Calculated properties

Within ωB97X-D3(BJ), the gas-phase oxidative addition MoCp(CO)(NO) + H2 → MoH2Cp(CO)(NO) (remark: a species has a lower, rearranged form; a species is a high-lying quintet, not what would really form) is found to have a Hirshfeld charge on Mo in the product of 0.46 e.
the gas-phase insertion MoOF4 + SiH2 → MoO(SiH2F)F3 was studied in ωB97X-D3(BJ), where its Hirshfeld charge on Mo in the product equals 0.92 e and its Hirshfeld charge on Si in the product equals 0.31 e.
the gas-phase addition MoO2Cl2 + CH3OH → MoO(CH3O)(OH)Cl2 was studied in ωB97X-D3(BJ), where its Hirshfeld charge on Mo in the product equals 0.91 e.
the gas-phase insertion MoH2Cp2 + SiH2 → MoH(SiH3)Cp2 was studied in ωB97X-D3(BJ), where its Hirshfeld charge on Mo in the product equals 0.32 e and its Hirshfeld charge on Si in the product equals 0.08 e.
the formation of Mo(BCl<sub>2</sub>O)Cl<sub>5</sub> from MoOCl<sub>4</sub> and BCl<sub>3</sub> via gas-phase addition was studied in ωB97X-D3(BJ), where its Hirshfeld charge on Mo in the product equals 0.80 e and its Hirshfeld charge on B in the product equals 0.21 e.
the vapor-phase conversion of Mo(CO)5 into MoHI(CO)5 via HI oxidative addition was studied in ωB97X-D3(BJ), where its Hirshfeld charge on Mo in the product equals 0.23 e.
the formation of MoH(O)(BH<sub>2</sub>O)Br<sub>2</sub> from MoO<sub>2</sub>Br<sub>2</sub> and BH<sub>3</sub> via gas-phase addition was studied in ωB97X-D3(BJ), where its Hirshfeld charge on Mo in the product equals 0.79 e and its Hirshfeld charge on B in the product equals 0.23 e.
the formation of Mo(SiH<sub>3</sub>)(OH)Cl<sub>3</sub> from MoOCl<sub>3</sub> and SiH<sub>4</sub> via gas-phase addition was studied in ωB97X-D3(BJ), where its Hirshfeld charge on Mo in the product equals 0.61 e.
the gas-phase reaction Mo(cyclo[CH2CHCHCHCHCHCH])(CO)2 + cyclo[NHSiH2NHSiH2] → MoH(cyclo[CH2CHCHCHCHCHCH])(cyclo[NSiH2NHSiH2])(CO)2 (second reactant: a molecular model of a silazane ring of two Si; surface modeled: silicon nitride) was studied in ωB97X-D3(BJ), where its Hirshfeld charge on Mo in the product equals 0.41 e.
Within ωB97X-D3(BJ), the gas-phase reaction Mo(CO)5 + HOSiH2OSiH2OH → MoH(OSiH2OSiH2OH)(CO)5 (second reactant: a molecular model of a pair of neighbouring silanols; surface modeled: silica) (remark: the product's new H bridges the metal and a ligand's carbon) is found to have a Hirshfeld charge on Mo in the product of 0.35 e.
the gas-phase addition MoOCl4 + HCl → Mo(OH)Cl5 was studied in ωB97X-D3(BJ), where its Hirshfeld charge on Mo in the product equals 0.78 e.
the gas-phase reaction MoOCl4 + Si(OH)(CH3)(OSiH3)2 → Mo(OSi(CH3)(OSiH3)2)(OH)Cl4 (second reactant: a molecular model of a silanol beside a methyl; surface modeled: a low-k organosilicate) was studied in ωB97X-D3(BJ), where its Hirshfeld charge on Mo in the product equals 0.86 e.